Computed values

Calculations on the SnPt2SrAs(010) surface [P21/m] (8.9 Å slab) with HSE06 yield a DOS within ~0.2 eV of E_F of 0.367 states/eV per atom.

With PBEsol, we obtain for MnPbAgLiCl6 [R3] a total magnetic moment per atom of 0.50 Bohr magnetons per atom.

Calculations on the Hg_Zn defect (6-fold site) in Zn2Ta [P63/mmc] (1/24 substitution) with r2SCAN yield an a of 5.027 angstrom, a c of 8.084 angstrom, a mean distance between the dopant and its 6 nearest neighbours of 2.600 angstrom and a per-atom volume change ΔV/V_0 of 1.355 %.

With r2SCAN, we obtain for SrCuTeO6 [P312] an a of 5.091 angstrom and a c of 5.426 angstrom.

Calculations on V2Ti3HfSi4Ge2 [Pmm2] with r2SCAN yield a formation energy of -0.39 eV atom⁻¹.

Calculations on the Co4RuZr5(110) surface [P4/mmm] (9.0 Å slab) with r2SCAN yield a surface energy σ of 2.02 J m⁻².

Calculations on the Na_Sr defect in TaNiSr2O6 [I4/m] (1/8 substitution) with r2SCAN yield a substitution energy of 4.25 eV.

Calculations on a neutral W vacancy (site 3 of 3) in Ta2NbW3C6 [Cm] (24-atom cell, from the pure elements) with AM05 (remark: doubtful: it includes the strain energy of another functional's geometry) yield a defect formation enthalpy ΔH_f of 5.58 eV.

Calculations on the Zr_Ta defect in MoNb2TaC2 [P3m1] (1/4 substitution) with TM yield a DOS within ~0.4 eV of E_F of 0.408 states/eV per atom.

With optB88-vdW, we obtain for the Bi_P^{0} defect in Bi3PS3 [P21/m] (28-atom supercell, referenced to the pure elements) (remark: doubtful: it includes the strain energy of another functional's geometry) a defect formation enthalpy ΔH_f of 0.74 eV.

With PBEsol, we obtain for the Al3CuTi2(10-10) surface [P63/mmc] (4.4 Å slab) a DOS within ~0.2 eV of E_F of 1.036 states/eV per atom, a spin polarization near the Fermi level of -15.63 % and a largest single-site spin moment (m_max) of 0.550 Bohr magnetons.

With HSE06, we obtain for a neutral Zn-on-Ag antisite (site 1 of 7) in AuAg14Zn [Amm2] (32-atom cell) a DOS within ~0.4 eV of E_F of 0.226 states/eV per atom.

With r2SCAN+SOC, we obtain for the Zr_Sc defect in Rh6IrSc [Fm-3m] (1/4 substitution) (remark: doubtful: it includes the strain energy of another functional's geometry) a substitution energy of 0.07 eV.

Calculations on Nb2CuLiSe6 [R3] with PBEsol yield a computed band gap of 0.00 eV.

With MS0, we obtain for the V_Se^{0} defect (site 2 of 5) in Pt3HfS3Se5 [Cm] (24-atom supercell, referenced to the pure elements) (remark: doubtful: it includes the strain energy of another functional's geometry) a defect formation enthalpy ΔH_f of 1.71 eV.

Calculations on the ZnCaBa(110) surface [I4mm] (13.6 Å slab) with HSE06 yield an E_vac − E_F of 2.60 eV.

With mBEEF, we obtain for the Pd_Sn defect in SnTi2 [P63/mmc] (25% Pd-doped) a DOS within ~0.4 eV of E_F of 1.149 states/eV per atom.

Calculations on HfTi5N5 [C2/m] with r2SCAN yield an a of 9.593 angstrom, a lattice constant b of 4.311 angstrom and a c of 6.045 angstrom.

With HSE06, we obtain for the Au3Hf2(001) surface [P4/nmm] (14.9 Å slab) (remark: doubtful: it includes the strain energy of another functional's geometry) a surface energy σ of 2.97 J m⁻².

With PBEsol+SOC, we obtain for the Y3NdS6(100) surface [P21/m] (10.3 Å slab) a surface energy σ of 0.98 J m⁻².

Calculations on the V_In^{0} defect (site 2 of 3) in ordered In0.75Ga0.25As [P3m1] (32-atom supercell, referenced to the pure elements) with r2SCAN+SOC (remark: doubtful: it includes the strain energy of another functional's geometry) yield a defect formation enthalpy ΔH_f of 3.66 eV.

Calculations on the V_Se^{0} defect (site 1 of 5) in Pt2TaSSe5 [Cm] (36-atom supercell, referenced to the pure elements) with BEEF-vdW (remark: doubtful: it includes the strain energy of another functional's geometry) yield a defect formation enthalpy ΔH_f of -0.10 eV.

Calculations on the Al_Ge defect (site 2 of 2) in Y8Ge5S [I-4] (1/10 substitution) with HSEsol (remark: doubtful: the cells may differ in a second way, such as a distortion that only some of them made, so their differences needn't come from the stated change) yield a DOS within ~0.4 eV of E_F of 0.554 states/eV per atom.

With r2SCAN+D3(BJ)-ATM, we obtain for the TiCdNa2O4(100) surface [I-4] (12.7 Å slab) an electron affinity of 3.27 eV.

With SevenNet-l3i5 (machine-learned potential), we obtain for the Ni_Cr^{0} defect in Ni3CrTe4 [P-43m] (32-atom supercell, referenced to the pure elements) a defect formation enthalpy ΔH_f of -0.25 eV.

With vdW-DF3-opt1, we obtain for a (001)-oriented film of Ag3Au4La2 (thickness t ≈ 7 Å (ordered-cell indices), Zn substitution at the outermost Au sites) a computed band gap of 0.00 eV.

With r2SCAN, we obtain for a neutral Mg vacancy (site 2 of 3) in SrMg5 [P4/mmm] (54-atom cell, Mg-rich) (remark: doubtful) a defect formation enthalpy ΔH_f of 0.66 eV.

Calculations on the V_H^{0} defect (1-fold site) in PdCs3H5 [P4/mbm] (36-atom host supercell) with r2SCAN yield a net spin magnetisation per cell of 1 Bohr magnetons and a largest single-site spin moment (m_max) of 0.178 Bohr magnetons.

Calculations on cubic magnesium silicide with mTASK yield a computed largest gap near E_F of 0.880 eV and a computed E_gap (HOMO-LUMO) of 0.880 eV. In experiments on Mg2Si (Fm-3m), the band gap is 0.78 eV (0 K).

Calculations on Sc2Sb2SeS5 [Pm] with HSE06+D3 yield a mean separation ⟨d⟩ between selenium and its 3 closest neighbors of 2.671 angstrom and a mean separation ⟨d⟩ between sulfur and its 3 closest neighbors of 2.583 angstrom.

Calculations on the (10-10) surface of Sr6RhSb2 [P-62m] (7.5 Å film) with r2SCAN+SOC yield a DOS within ~0.2 eV of E_F of 0.590 states/eV per atom.

With PBEsol+D3(BJ), we obtain for Ag2CaBaAs2 [P-3m1] a bulk elastic modulus of 64 GPa.